DFT results

Mg2Pb (Fm-3m)
functional: r²SCAN
computed minimum direct band gap: 0.66 eV

PdCs2As2 (Cmcm)
functional: Slack's formula on r2SCAN+rVV10's elastic constants
Slack-model lattice thermal conductivity κ_L at 300 K: 0.7 W/m·K

AlFe3NbTi (P63mc)
functional: r²SCAN
formation energy per atom: -0.25 eV/atom

Pb4Cd3Mg2 (P4/nmm)
functional: r²SCAN
volume per atom: 25.6 Å³ per atom

Sn2ZnMnAs4 (I-4)
functional: r²SCAN
magnetization M: 0.00 μB per atom

Ta2CBr2 (R-3m)
functional: r2SCAN+rVV10
density: 9.54 g/cm3
decomposition energy ΔE_d (compound minus competing phases): 78 meV per atom
cohesive energy: 6.29 eV/atom
DOS at E_F: 0.20 per eV per atom

NdPtIn (Pnma)
functional: PBE
remark: 4f moments left out
magnetization M: 0.00 μB per atom

PtCuLa2O6 (P21/m)
functional: r²SCAN
computed electronic band gap: 0.86 eV

PoTeSe (R3m)
functional: r2SCAN+rVV10
exfoliation energy per unit area: 18.8 meV Å⁻²

Ta3O7F (Cmmm)
functional: r²SCAN
density: 7.17 g/cm3
decomposition energy ΔE_d (compound minus competing phases): 69 meV per atom
cohesive energy: 7.15 eV/atom

KFe2O4 (I-4)
functional: r2SCAN+U
largest local moment: 3.70 Bohr magnetons
μ_0M_s: 0.10 T
energy by which FM order is favored over the best competing order: -173 meV per magnetic atom

In3AgAs2Te2 (P-4m2)
functional: r2SCAN+rVV10
shear modulus: 19 GPa
E-modulus: 50 GPa

Mn2VF6 (P42/mnm)
functional: r2SCAN+U
computed minimum direct band gap: 2.01 eV

SOF4 (C2/c)
functional: r2SCAN+rVV10
magnetization M: 0.00 μB per atom

Na7Sb6S13 (C2/m)
functional: r2SCAN+rVV10
magnetization M: 0.00 μB per atom

Mo2W2N3 (R3m)
functional: PBEsol
formation energy per atom: -0.48 eV/atom